{"formula": "Sc4Ru3Pd", "sg": "P4/mmm", "case": "neutral point defect Va(Ru) (site 2 of 3), supercell of 32 atoms", "xc": "r²SCAN+rVV10", "density of states within about 0.4 eV of the Fermi energy [states/eV per atom]": 0.456}
{"formula": "BaCaMgZn", "sg": "F-43m", "case": "neutral Mg vacancy, 32-atom cell", "xc": "PBEsol+D3(BJ)", "density of states within about 0.4 eV of the Fermi energy [states/eV per atom]": 0.895}
{"formula": "CsK2At3 (10-10) surface", "sg": "P-3m1", "case": "9.0 Å thick", "xc": "HSE06", "computed energy band gap [eV]": 3.11}
{"formula": "Zr4GaSi", "sg": "I422", "case": "point defect Al(Ga), substitution level 1/4", "xc": "r2SCAN", "unit-cell edge length a [Å]": 6.666, "lattice parameter c [Å]": 5.386, "average distance from the dopant site to its 10 nearest neighbors [Å]": 2.830, "volumetric strain based on volume per atom [%]": 0.361}
{"formula": "WMo2O6 (001) surface", "sg": "P42/mnm", "case": "16.2 Å thick", "xc": "HSE06", "computed energy band gap [eV]": 0.00}
{"formula": "Ta3NbTi2C6", "sg": "P3m1", "case": "Mn substituting for Ti (site 1 of 2), 1 in 8", "xc": "PBEsol", "unit-cell edge length a [Å]": 3.108, "lattice parameter c [Å]": 15.16, "average distance from the dopant site to its 6 nearest neighbors [Å]": 2.137, "volumetric strain based on volume per atom [%]": -0.577}
{"formula": "WPt6Ni", "sg": "P4/mmm", "xc": "PBEsol", "remark": "doubtful", "spin polarization around the Fermi energy [%]": -18.72, "maximum local spin moment [μ_B]": 0.552}
{"formula": "Ca3Pt6PdB2", "sg": "C2/m", "case": "neutral B vacancy, 36-atom cell, from the pure elements", "xc": "HSE06", "remark": "doubtful: it includes the strain energy of another functional's geometry", "defect formation energy [eV]": 1.42}
{"formula": "TiVW", "sg": "P4/nmm", "xc": "PET-OMAD-S (machine-learned potential)", "ΔEf [eV/atom]": 0.00}
{"formula": "YHOSe (100) surface", "sg": "P21/m", "case": "10.3 Å thick", "xc": "r2SCAN", "electron affinity [eV]": 2.80}
{"formula": "TiAl3", "case": "thin (111)-oriented layer, approximately 11 Å thick, with Pt on the outermost Al sites", "xc": "HSE06", "density of states within about 0.2 eV of the Fermi energy [states/eV per atom]": 0.482}
{"formula": "MgLaPd2Al", "sg": "P4/nmm", "case": "(100) surface, 6.4 Å film", "xc": "r2SCAN", "density of states within about 0.2 eV of the Fermi energy [states/eV per atom]": 0.638}
{"formula": "Sc5Sb4S", "sg": "I4/mmm", "xc": "r²SCAN+D3(BJ)-ATM", "density of states within about 0.2 eV of the Fermi energy [states/eV per atom]": 0.258}
{"formula": "NiAgIn2 (010) surface", "sg": "Imm2", "case": "6.5 Å thick", "xc": "HISS", "remark": "doubtful: the cell's symmetry or starting geometry may have kept it from a lower structure", "density of states within about 0.2 eV of the Fermi energy [states/eV per atom]": 0.254}
{"formula": "MnPd5As", "sg": "P4/mmm", "xc": "PBEsol+DMFT", "largest long-lived d-shell local moment in the paramagnetic state [μ_B]": 4.227, "largest instantaneous d-shell magnetic moment [μ_B]": 4.291}
{"formula": "ordered W0.5Mo0.5S1.5Se0.5", "sg": "Pmc21", "case": "2D sheet, 3L", "xc": "r²SCAN+D3(BJ)", "energy of cleavage [J/m2]": 0.50}
{"formula": "RhCo2Pt", "case": "thin (100)-oriented layer, approximately 7 Å thick, with Al on the outermost Co sites", "xc": "HISS", "remark": "doubtful", "work function Φ [eV]": 4.78}
{"formula": "stannite Cu2ZnSiTe4", "case": "point defect Sn(Zn), substitution level 1/4", "xc": "HSE06", "remark": "doubtful: it includes the strain energy of another functional's geometry", "substitution energy E_sub [eV]": 1.94}
{"formula": "LaRu2SiAs (100) surface", "sg": "I4mm", "case": "10.5 Å thick", "xc": "SG4", "density of states within about 0.2 eV of the Fermi energy [states/eV per atom]": 0.561}
{"formula": "CaInBr3", "case": "thin (010)-oriented layer, approximately 14 Å thick, with Ag on the outermost In sites", "xc": "PBEsol", "ionization potential (IP) [eV]": 6.08}
{"formula": "CaMg6Y", "sg": "P4/mmm", "case": "point defect Li(Mg) (site 1 of 2), substitution level 1/24", "xc": "HSE06", "remark": "doubtful: it includes the strain energy of another functional's geometry", "substitution energy E_sub [eV]": 0.20}
{"formula": "LiScAs2O7", "sg": "C2", "case": "neutral point defect H(i), supercell of 33 atoms", "xc": "ωB97X", "computed E_LUMO − E_HOMO [eV]": 6.843, "net μ_spin per cell [μ_B]": 1, "maximum local spin moment [μ_B]": 0.282}
{"formula": "ZnCdMnNbO6", "sg": "P1", "xc": "r²SCAN+rVV10", "magnetization M [Bohr magnetons per atom]": 0.40}
{"formula": "PtSiS", "sg": "Pca21", "case": "(100) surface, 5.8 Å film", "xc": "EV93", "electron affinity [eV]": 3.76}